DFT results

RS-DDH gives LaCrCl2F4 [I4/mmm] a net magnetic moment μ of 0.4 μ_B/atom. HSE06 predicts that the NiSnO<sub>3</sub>(0001) surface [R-3] (9.2 Å thick film) has a net magnetic moment μ of 0.4 μ_B/atom. BLYP predicts that the (101) surface of Ti4IrCo [P4/mmm] (11.5 Å film) has a net magnetic moment μ of 0.0 μ_B/atom. HSEsol gives the TaTi<sub>2</sub>O<sub>6</sub>(001) surface [P4<sub>2</sub>/mnm] (4.5 Å thick film) a net magnetic moment μ of 0.1 μ_B/atom. Experiment gives MnAu2Zn (B2, Pm-3m) a saturation moment per atom of 1.15 μB. PBEsol gives MnAu<sub>2</sub>Zn [Fm-3m] a net magnetic moment μ of 1.0 μ_B/atom. optPBE-vdW predicts that Y<sub>5</sub>Ir<sub>2</sub>O<sub>12</sub> [C2/m] has a net magnetic moment μ of 0.0 μ_B/atom. HISS gives the Fe<sub>2</sub>PdAl<sub>2</sub>B<sub>2</sub>(100) surface [Cmmm] (5.8 Å thick film) a net magnetic moment μ of 0.7 μ_B/atom. r²SCAN gives the (001) surface of MnNi5Zn6 [Immm] (16.9 Å film) a net magnetic moment μ of 0.3 μ_B/atom. PBEsol predicts that the CeCuAl(10-10) surface [P-62m] (5.9 Å thick film) has a net magnetic moment μ of 0.3 μ_B/atom. PBEsol+SOC predicts that BaMnPtO<sub>6</sub> [P312] has a net magnetic moment μ of 0.1 μ_B/atom. r²SCAN predicts that the Ni<sub>3</sub>Cu(110) surface [P4/mmm] (8.7 Å thick film) has a net magnetic moment μ of 0.5 μ_B/atom. PBEsol gives the (001) surface of Ni5Cu4 [I4/mmm] (7.0 Å film) (remark: doubtful) a net magnetic moment μ of 0.3 μ_B/atom.